Calculated properties

Formula & Functional & Remark & Energy of substitutional In above the most favourable In configuration there [eV] & Energy of the In–vacancy complex on Cu sites above the most stable In configuration there [eV] & ΔE of the In interstitial or interstitialcy vs. the most stable In configuration there [eV] \\
\hline
grain boundary diffusion of In along the Σ5 (210)[001] symmetric tilt grain boundary in fcc Cu & r²SCAN & this method missed its lab check & 0.06 & 0.00 & 0.34 \\